clean (110) surface of tungsten, reaction Hf(OtBu)4 → C16H35HfO4* + H* (by C-H scission; Hf(OtBu)4 = tetrakis(tert-butoxo)hafnium) at a full inhibitor layer of (dimethylamino)trimethylsilane (bound by SiMe3(NMe2) → SiC5H14N* + ½ H2; 2.0 per nm²), less one molecule per cell,, cell footprint 1.48 nm² | r2SCAN+rVV10 | transition-state C–H distance (reacting atoms) 1.51 Å | transition-state H–W distance (reacting atoms) 1.82 Å | transition-state C–W distance (reacting atoms) 2.43 Å